First-principles data

ordered Cu2Cd0.5Hg0.5Br4 [Amm2] by DFT (r2SCAN) -> density 5.237 g/cm³, mean distance to the nearest neighbour 2.473 Å, lattice constant a 8.023 Å, lattice constant b 8.029 Å, lattice constant c 11.88 Å, mean distance from the Cu site to its 4 nearest neighbours 2.450 Å